DFT results

orthorhombic ordered Ga0.5Al0.5As (space group Pna21) (carriers: holes, level: amset, length: 16, thickness: 5, oxide: 1, gates: 2, supply: 0.7, off: -8) was studied in DFT (r2SCAN), where its subthreshold swing of the p-type transistor equals 68 mV per decade, its drain-induced barrier lowering of the p-type transistor equals 43 mV/V, its mobility of holes along the channel equals 262 cm²/(V s) and its rate at which polar phonons scatter the channel's holes equals 14.9 per ps.